Computed values

crystal  symmetry  case  method  remark  result
RhFe₄Cr  F4̄3m, cubic  neutral antisite rhodium on the chromium sublattice (RhCr), periodic cell with 24 atoms  HLE17  -  density of states within about 0.4 eV of the Fermi energy 0.717 states/eV per atom; DOS spin polarization near E_F -35.14 %; net μ_spin per cell 60.11 μ_B; largest local magnetic moment (spin contribution) 3.766 μ_B
Zn₂CdS₂Se  R3m, rhombohedral  neutral selenium vacancy (VSe), periodic cell with 24 atoms  r2SCAN  -  mean radial displacement of the defect's first coordination shell (positive outward) -0.275 Å; maximum change in position of a host atom 0.545 Å
Ag6InSn  P-6m2  -  optPBE-vdW  -  density of states within about 0.4 eV of the Fermi energy 0.307 states/eV per atom
Co3PdNi2  P3m1  (11-20) surface, 3.8 Å film  r2SCAN  -  surface energy 2.16 J/m^2
MoW₂Te₆  P3m1, trigonal  -  r2SCAN+rVV10  -  a-axis lattice constant 3.538 Å; unit cell dimension c 22.06 Å
Hf₂CSi  P6₃/mmc, hexagonal  gallium substitutional on silicon (GaSi), site fraction 1/8  BEEF-vdW  -  density of states within about 0.4 eV of the Fermi energy 0.343 states/eV per atom
ZnCu₂GeS₃Te  Cm, monoclinic  neutral antisite zinc on the tellurium sublattice (ZnTe), supercell size: 32 atoms, reference: pure elements  PBEsol  -  formation enthalpy 1.53 eV
ScYSb  P4/nmm, tetragonal  (100) facet, d_slab = 4.3 Å  HSE03  doubtful: it includes the strain energy of another functional's geometry  surface energy 1.19 J/m^2
AlGa₆Sb₇  Cm, monoclinic  neutral antisite antimony on the gallium sublattice (SbGa) (site 4 of 6), periodic cell with 42 atoms  HSE06  doubtful  net μ_spin per cell 0.000 μ_B
Al₂GaCa  Pnma, orthorhombic  -  TM  -  density of states within about 0.4 eV of the Fermi energy 0.339 states/eV per atom
Ga₂InSe₃  C2/m, monoclinic  -  PET-OMAD-S+D3(BJ) (machine-learned potential)  -  volume per atom 24.0 Å³/atom
MoB₃  R3̄m, rhombohedral  -  v2-sregTM  -  density of states within about 0.4 eV of the Fermi energy 0.116 states/eV per atom
USbTe  P4/nmm  neutral U vacancy, 24-atom cell  PBEsol+SOC  doubtful  net μ_spin per cell 12.29 μ_B
AlPdCaSi₂  I4̄m2, tetragonal  (100) facet, d_slab = 4.1 Å  PBEsol  -  surface energy 1.25 J/m^2
YbPb  P4/mmm  (110) surface, 10.0 Å film  HSE06  -  workfunction 3.06 eV
Au₃Zr  Pmmn, orthorhombic  (100) facet, d_slab = 7.2 Å  PBEsol  -  density of states within about 0.2 eV of the Fermi energy 0.876 states/eV per atom
La2CoNiO6  R-3  -  r2SCAN  -  volume per atom 11.3 Å³/atom
BaCuGe3  I4mm  Sr substituting for Ba, 1 in 5  PBEsol+D3(BJ)  doubtful: it includes the strain energy of another functional's geometry  substitutional energy 0.11 eV
HfSeTe  C2/m, monoclinic  -  r2SCAN+D3(BJ)  doubtful: the average over energy may be far from the value at the Fermi level itself, and can even change the other way  density of states within about 0.4 eV of the Fermi energy 0.104 states/eV per atom
PtRu₆  R3̄m, rhombohedral  -  PET-OMAD-S (machine-learned potential)  -  single-crystal elastic constant C44 157.2 GPa; Poisson's ratio (Hill) 0.258; speed of sound (longitudinal, polycrystalline) 6.311 km/s; S-wave velocity of the polycrystalline material 3.603 km/s; Debye temperature derived from elastic moduli 499.5 K
SnMgPbSe₃  C2, monoclinic  -  PBEsol  doubtful: it relaxed to a cell whose proportions differ from the given one's by over 8%  volume per atom 25.2 Å³/atom
ZnHg₅S₃Se₃  P3m1, trigonal  antimony substitutional on sulfur (SbS) (site 3 of 3), site fraction 1/9  vdW-DF  doubtful: it includes the strain energy of another functional's geometry  substitutional energy 2.17 eV
V₂NbHfC₄  R3m, rhombohedral  -  PET-OMAD-S (machine-learned potential)  -  formation energy from the elements -0.62 eV atom⁻¹
W2MoS6  Cm  sheet, 1 layer  rev-vdW-DF2  -  VBM depth below vacuum 5.98 eV